According to SevenNet-0 (machine-learned potential), CsCO3 in R-3c has a c44 of 5.14 GPa, a Poisson's ratio (Voigt–Reuss–Hill average) of 0.362, a longitudinal sound speed in the polycrystalline material of 2.622 km/s, a transverse wave speed cT in a polycrystalline solid of 1.219 km/s and a Debye temperature from elastic constants of 141.6 K. At the DFT (PBEsol) level, GaAl3N2As2 in P3m1 shows a mean atomic volume of 16.2 A^3/atom. At the PET-OMat-S (machine-learned potential) level, BaSrBr2I2 in Imma shows a ΔEf of -2.08 eV atom⁻¹. According to HISS, Pd7Ir in Fm-3m has a mean atomic volume of 14.7 A^3/atom. At the DFT (r2SCAN) level, CaPdPtGa2 in I-4m2 (with the lattice vectors of CaPdCuGa2) shows an average nearest-neighbour interatomic distance of 2.642 Å and a mean distance between the platinum site and the 4 closest atoms of 2.484 Å. According to MS2, K2Cs2SSe in P4mm (remark: doubtful) has a directional harmonic mean hole mass ⟨1/mh*⟩⁻¹ of 2.196 m0. According to PET-MAD-S 1.6 (machine-learned potential), Ba2F5 in Ibam has a VRH shear modulus G of 21.04 GPa, an E_Hill of 56.10 GPa, a Poisson's ratio (Voigt–Reuss–Hill average) of 0.333, a longitudinal sound speed in the polycrystalline material of 4.027 km/s, a transverse wave speed cT in a polycrystalline solid of 2.015 km/s and a Debye temperature from elastic constants of 262.1 K. At the rVV10 level, Hf3Pt2SSe9 in P3m1 (+1% strain along [1-100], no Poisson relaxation) shows a lowest q = 0 optical phonon frequency ν_opt (minus sign if imaginary) of 12.31 1/cm. According to DFT (r2SCAN), MnHfSb2 in P-3m1 has a mean atomic volume of 23.4 A^3/atom. At the DFT (LDA) level, NiAu2In in P4/mmm (with the lattice vectors of PdAu2In) shows a density of electronic states g(E) within roughly 0.2 eV on either side of the Fermi level of 0.601 states/eV per atom, a mean Fermi speed of 5.002 10⁵ m/s and a max. atomic spin moment ms of 0.000 μ_B. At the HSE06+D3(BJ) level, AgAuN4Te2 in P-1 (remark: doubtful) shows a conduction-band effective mass of 0.71 m0. At the HISS level, rock-salt ZnS in Fm-3m shows a calculated energy band gap of 1.12 eV. When ZnS (phase not stated) is measured, the band gap is 3.6 eV (300 K).